Compound, Space group, Functional, Remark, Surface energy [J m-2]
MnNb3Se8(10-14) surface, R3m, r2SCAN+rVV10, may be polar, 0.5
MnGa(100) surface, P2_1, r2SCAN, -, 1.1